Simulation summary

WC gives Hg₂MnO₆Re (Fm-3m) (remark: not the ground state; doubtful: it includes the strain energy of another functional's geometry) an excess enthalpy over a mechanical mixture of Pm-3m HgReO₃ and Pm-3m HgMnO₃ of -36.55 meV atom⁻¹.